harmonic transition-state theory on RPBE//rev-vdW-DF2 predicts that the reaction MoF5* + Si* → MoF4* + SiF* on Si-terminated tetragonal MoSi2(112) (remark: the surface itself rearranges; further bonds break past the saddle) has a 300 °C reverse rate constant per site at unit coverages, log10(k/s⁻¹) of 3.6.
harmonic transition-state theory on optB88-vdW//rev-vdW-DF2 predicts that the reaction O2* → 2 O* on Ru(0001) precovered with 2.0 tmm per nm² (1.02 nm² cell, tmm: trimethylenemethane) (remark: the same calculation in rev-vdW-DF2 missed its lab check on clean surfaces' barriers; no saddle, as the path falls straight to the products) has a 300 °C reverse rate constant per site at unit coverages, log10(k/s⁻¹) of -17.0.
harmonic transition-state theory on rev-vdW-DF2 predicts that the reaction Si2H6* → SiH3SiH2* + H* on Ni-terminated δ-Ni2Si(100) (axes b < a < c) (remark: this method missed its lab check on barriers; a bond is so stretched that an adsorbate may be little more than its pieces; it probably has a faster way to split) has a 300 °C reverse rate constant per site at unit coverages, log10(k/s⁻¹) of 11.7.
harmonic transition-state theory on optB88-vdW//rev-vdW-DF2 gives SiFI* → SiI* + F* on the Si-terminated NbSi$_{2}$(10-12) surface (remark: the same calculation in rev-vdW-DF2 missed its lab check on barriers; a pose with a barely broken bond is lower; the surface itself rearranges) a 300 °C reverse rate constant per site at unit coverages, log10(k/s⁻¹) of 6.3.
harmonic transition-state theory on optB88-vdW//rev-vdW-DF2 predicts that the reaction cyclo[CH(SiH3)CHCHCHCH]* → (Cp)* + SiH3* on Si-terminated TaSi2(10-12) (remark: the same calculation in rev-vdW-DF2 missed its lab check on barriers) has a 300 °C reverse rate constant per site at unit coverages, log10(k/s⁻¹) of 4.8 and a log10 of the reactive sticking coefficient at 300 °C of -0.1.
harmonic transition-state theory on optB88-vdW//rev-vdW-DF2 gives Al(CH$_{3}$)$_{3}$Cl(a) + Rh(PF$_{3}$)$_{2}$(a) → Rh(CH$_{3}$)(PF$_{3}$)$_{2}$(a) + Al(CH$_{3}$)$_{2}$Cl(a) on a Rh(111) surface (remark: the same calculation in rev-vdW-DF2 missed its lab check on barriers; a lower path, on which other bonds change too, may exist; only an estimate, as no saddle converged) a 300 °C reverse rate constant per site at unit coverages, log10(k/s⁻¹) of -0.6.
harmonic transition-state theory on r²SCAN+rVV10//rev-vdW-DF2 predicts that Al(CH$_{3}$)$_{2}$Cl(ads) → Al(CH$_{3}$)Cl(ads) + CH$_{3}$(ads) on Ni(111) (remark: the same calculation in rev-vdW-DF2 missed its lab check on barriers; it probably has a faster way to split) has a 300 °C reverse rate constant per site at unit coverages, log10(k/s⁻¹) of 9.2 and a log10 of the reactive sticking coefficient at 300 °C of 0.0.
harmonic transition-state theory on optB88-vdW//rev-vdW-DF2 gives Mo(NH$_{3}$)I$_{4}$* rearrangement to Mo(NH$_{2}$)(HI)I$_{3}$* over Mo/N-terminated β-Mo$_{2}$N(001) (remark: the same calculation in rev-vdW-DF2 missed its lab check on barriers; the program warned about an electronic state; close to its periodic image, so may depend on the cell's size; only an estimate, as no saddle converged; a reactant or product has no intact minimum) a 300 °C reverse rate constant, log10(k/s⁻¹) of -2.9.
harmonic transition-state theory on rev-vdW-DF2 gives the decomposition of surface-bound AlH$_{2}$ to surface-bound AlH and hydrogen adatom on Pt(111) (remark: this method missed its lab check on barriers) a 300 °C reverse rate constant per site at unit coverages, log10(k/s⁻¹) of 8.5.
harmonic transition-state theory on rev-vdW-DF2 gives CH$_{3}$C(C)NC* → CH$_{3}$CC* + CN* on Al/Co-terminated CoAl(110) (remark: this method missed its lab check on barriers) a 300 °C reverse rate constant per site at unit coverages, log10(k/s⁻¹) of 3.7.
harmonic transition-state theory on rev-vdW-DF2 gives SiH$_{2}$CH$_{3}$(ads) → CH$_{3}$(ads) + SiH$_{2}$(ads) on Ir(111) (remark: this method missed its lab check on barriers; only an estimate, as no saddle converged; a reactant or product has no intact minimum) a 300 °C reverse rate constant per site at unit coverages, log10(k/s⁻¹) of 7.8.
harmonic transition-state theory on RPBE//rev-vdW-DF2 predicts that the reaction SiHI2* → SiI2* + H* on Co/Si-terminated CoSi2(110) (remark: an adsorbate has partly split) has a 300 °C reverse rate constant per site at unit coverages, log10(k/s⁻¹) of 12.0.
harmonic transition-state theory on r²SCAN+rVV10//rev-vdW-DF2 gives the reaction SiCl3N(C(CH3)(NCH3))(CH3)* → SiCl2N(C(CH3)(NCH3))(CH3)* + Cl* on Si-terminated MnP-type RhSi(011) (axes b < a < c) (remark: the same calculation in rev-vdW-DF2 missed its lab check on barriers; the saddle is mainly another motion than the bond's breaking) a 300 °C reverse rate constant per site at unit coverages, log10(k/s⁻¹) of -8.3 and a log10 of the reactive sticking coefficient at 300 °C of 0.0.
harmonic transition-state theory on RPBE//rev-vdW-DF2 predicts that the reaction Al(CH3CH(CH2)CH3)I* → AlI* + CH3CH(CH2)CH3* on Al-terminated Al3Ta(110) (remark: the surface itself rearranges) has a 300 °C reverse rate constant per site at unit coverages, log10(k/s⁻¹) of 10.7.
harmonic transition-state theory on RPBE//rev-vdW-DF2 predicts that cleavage of adsorbed cyclo[CH(SiI$_{2}$)CHCHCHCH] into adsorbed cyclopentadienyl and adsorbed SiI$_{2}$ on the mixed Co/Si-terminated CoSi(100) surface (remark: the barrier may be far too high, as the path may not begin at the reactant's lowest pose) has a 300 °C reverse rate constant per site at unit coverages, log10(k/s⁻¹) of 4.6.
harmonic transition-state theory on RPBE//rev-vdW-DF2 predicts that the reaction Mo((CH3)3CN)2Cl* → Mo((CH3)3CN)2* + Cl* on Mo(110) (remark: a ligand is bound by another atom than usual; the barrier may be too low, as DFT didn't follow the whole path) has a 300 °C reverse rate constant per site at unit coverages, log10(k/s⁻¹) of 1.4.
harmonic transition-state theory on rev-vdW-DF2 gives CH$_{3}$CH(CH$_{3}$)CH$_{3}$* -> CH$_{3}$CH(CH$_{2}$)CH$_{3}$* + H* on γ-TiAl(110) with Al termination (remark: this method missed its lab check on barriers; a lower minimum than the products' lies just after the saddle) a 300 °C reverse rate constant per site at unit coverages, log10(k/s⁻¹) of 1.7.
harmonic transition-state theory on optB88-vdW//rev-vdW-DF2 gives the reaction Ir(acac)(CO)2* → Ir(CH3C(O)CHC(CH2)O)(CO)2* + H* on Si-terminated IrSi(011) (axes b < a < c) (acac: acetylacetonate) (remark: the same calculation in rev-vdW-DF2 missed its lab check on barriers; a bond is so stretched that an adsorbate may be little more than its pieces) a 300 °C reverse rate constant per site at unit coverages, log10(k/s⁻¹) of 6.0.
harmonic transition-state theory on optB88-vdW//rev-vdW-DF2 predicts that the reaction Al(N(CH3)2)2* + CuCl* → Al(N(CH3)2)2Cl* + Cu* on Al-terminated θ-CuAl2(001) (remark: the same calculation in rev-vdW-DF2 missed its lab check on barriers; the surface itself rearranges; the barrier may be too low, as DFT didn't follow the whole path) has a 300 °C reverse rate constant per site at unit coverages, log10(k/s⁻¹) of 5.2.
harmonic transition-state theory on optB88-vdW//rev-vdW-DF2 gives the RhF₆ + AlCl₂ → RhF₅ + AlCl₂F reaction with all species adsorbed on Al/Rh-terminated RhAl(110) (remark: the same calculation in rev-vdW-DF2 missed its lab check on barriers; only an estimate, as no saddle converged) a 300 °C reverse rate constant per site at unit coverages, log10(k/s⁻¹) of -23.1.
harmonic transition-state theory on RPBE//rev-vdW-DF2 gives Me-amd* + SiH$_{3}$* formation from SiH$_{3}$N(C(CH$_{3}$)(NCH$_{3}$))(CH$_{3}$)* on (111)-oriented, Si-terminated NiSi$_{2}$ (Me-amd: N,N'-dimethylacetamidinate) (remark: it probably has a faster way to split) a 300 °C reverse rate constant per site at unit coverages, log10(k/s⁻¹) of -0.6 and a log10 of the reactive sticking coefficient at 300 °C of -14.0.
harmonic transition-state theory on optB88-vdW//rev-vdW-DF2 gives the reaction SiH3OC(CH3)(CHC(CH3)(O))* → SiH2OC(CH3)(CHC(CH3)(O))* + H* on Cu(111) (remark: the same calculation in rev-vdW-DF2 missed its lab check on barriers; it probably has a faster way to split) a 300 °C reverse rate constant per site at unit coverages, log10(k/s⁻¹) of 7.2 and a log10 of the reactive sticking coefficient at 300 °C of 0.0.
harmonic transition-state theory on rev-vdW-DF2 gives the reaction CH3C* → CH3* + C* on Si-terminated C54-TiSi2(111) (remark: this method missed its lab check on barriers; the surface itself rearranges) a 300 °C reverse rate constant per site at unit coverages, log10(k/s⁻¹) of 1.5.
harmonic transition-state theory on RPBE//rev-vdW-DF2 predicts that the reaction HCHO* → HCO* + H* on Sc/Si-terminated ScSi(010) (axes c < a < b) (remark: the program warned about an electronic state) has a 300 °C reverse rate constant per site at unit coverages, log10(k/s⁻¹) of 7.2.
harmonic transition-state theory on rev-vdW-DF2 gives the RuCl₄ + AlCl₂ → AlCl₃ + RuCl₃ reaction with all species adsorbed on Al-terminated RuAl(100) (remark: this method missed its lab check on barriers; a bond is so stretched that an adsorbate may be little more than its pieces; the saddle is only one stage's, and another may be higher; DFT didn't follow the whole path) a 300 °C reverse rate constant per site at unit coverages, log10(k/s⁻¹) of 2.8.
harmonic transition-state theory on RPBE//rev-vdW-DF2 predicts that Si$_{2}$Cl$_{6}$ fragmentation from the adsorbed state to give 2 SiCl$_{3}$* on Si-terminated, (210)-oriented TiSi (cell edges b < c < a) (remark: DFT didn't follow the whole path) has a 300 °C reverse rate constant per site at unit coverages, log10(k/s⁻¹) of -9.2 and a log10 of the reactive sticking coefficient at 300 °C of -16.0.
harmonic transition-state theory on RPBE//rev-vdW-DF2 gives Al(CH$_{3}$)$_{2}$ClF* → Al(CH$_{3}$)$_{2}$Cl* + F* on the Al-terminated Al$_{3}$Ti(110) surface (remark: an adsorbate has partly split) a 300 °C reverse rate constant per site at unit coverages, log10(k/s⁻¹) of 10.3.